Calculated properties

the aqueous equilibrium [GeF3(OH)2]⁻ + H2O ⇌ [GeF3(OH)3]²⁻ + H⁺ / ωB97M-V/SMD//B3LYP-D4 with 12 explicit outer waters (remark: this method missed its lab check; the method's mean absolute error on like measurements is 1.6 log units) / pK_a at 25 °C: 5.6 / standard Gibbs free energy of reaction at 25 °C: 32.0 kJ mol⁻¹